Formula	Case	Theory	Remark	Result
a-Al2O3 functionalized with OH at 7.2 groups/nm²	C atom (bonded to 3 H and N; one of 8 alike) of intact adsorbed Zr(NMe2)4, coverage = 0.45/nm2	HSE06 ΔSCF on r2SCAN+rVV10 geometries	not checked against measurements; one small patch, and a learned potential made the glass; the surface is metastable, as it has a lower form; at best metastable, as a reacted form is lower	C 1s BE shift relative to the average over 8 C atoms with 3 H and one N neighbor in free Zr(NMe2)4 molecules -0.40 eV
AlN(10-10) slab with each top Al terminated by a single OH and each top N by a single H	C atom (bonded to 3 H and N; one of 8 alike) of intact adsorbed Hf(NMe2)4, coverage = 1.08/nm2	PBEsol ΔSCF on r2SCAN+rVV10 geometries	not checked against measurements; the surface is metastable, as it has a lower form; at best metastable, as a reacted form is lower	core-level shift of C 1s, referenced to C bonded to 3 H and N in isolated Hf(NMe2)4, mean of 8 such atoms -1.00 eV
clean GaAs(110) surface	C atom (bonded to 3 C) of intact adsorbed Pt(MeCp)Me3, coverage = 0.74/nm2	r2SCAN ΔSCF on r2SCAN+rVV10 geometries	not checked against measurements; partly dissociated, with a bond stretched by over 18%	core-level C 1s binding-energy shift (relative to C bonded to 3 C and Pt in gaseous Pt(MeCp)Me3) -1.30 eV; initial-state part of the C 1s shift (relative to C bonded to 3 C and Pt in gaseous Pt(MeCp)Me3) 0.34 eV; final-state (screening) part of the C 1s shift (relative to C bonded to 3 C and Pt in gaseous Pt(MeCp)Me3) -1.64 eV
fluorinated m-HfO2(001) with 7.6 bridging F/nm²	C atom (bonded to 3 H and C; one of 2 alike) of intact adsorbed iPrOH, coverage = 0.95/nm2	PBEsol ΔSCF on r2SCAN+rVV10 geometries	not checked against measurements; one of several forms of this termination; the surface is metastable, as it has a lower form	carbon 1s binding-energy shift relative to gas-phase (CH3)2CHOH C bonded to 3 H and C, averaged over 2 such atoms -0.17 eV